Computed values

Ba5TeSe4 (Immm)
functional: r2SCAN+rVV10
remark: without LO-TO splitting
ω$_{max}$(Γ): 151 cm^-1

scheelite-type europium(II) molybdate
functional: r²SCAN
remark: without LO-TO splitting
ω$_{max}$(Γ): 794 cm^-1

orthorhombic lanthanum orthoborate
functional: r²SCAN
remark: without LO-TO splitting
ω$_{max}$(Γ): 1377 cm^-1

Cr$_{3}$La$_{2}$O$_{12}$ (#70)
functional: r²SCAN
remark: without LO-TO splitting
ω$_{max}$(Γ): 1009 cm^-1

Sn$_{4}$CaTe$_{5}$ (#71)
functional: r2SCAN+rVV10
remark: without LO-TO splitting
ω$_{max}$(Γ): 176 cm^-1

InRb$_{3}$S$_{3}$ (#12)
functional: r2SCAN+rVV10
remark: without LO-TO splitting
ω$_{max}$(Γ): 338 cm^-1

CrRb$_{3}$F$_{6}$ (#225)
functional: r2SCAN+U
remark: has imaginary modes; without LO-TO splitting
ω$_{max}$(Γ): 555 cm^-1

SrBa$_{5}$S$_{6}$ (#12)
functional: r2SCAN+rVV10
remark: without LO-TO splitting
ω$_{max}$(Γ): 235 cm^-1

AgCu2F8Si (P-1, no. 2)
functional: r²SCAN
remark: without LO-TO splitting
ω$_{max}$(Γ): 727 cm^-1

CdC$_{2}$O$_{2}$N$_{2}$H$_{6}$I$_{2}$ (#2)
functional: r2SCAN+rVV10
remark: without LO-TO splitting
ω$_{max}$(Γ): 3577 cm^-1

Pd2OF2 (I41/amd)
functional: r²SCAN
remark: without LO-TO splitting
ω$_{max}$(Γ): 695 cm^-1

Ca3Cu2O5 (Immm)
functional: r²SCAN
remark: without LO-TO splitting
ω$_{max}$(Γ): 638 cm^-1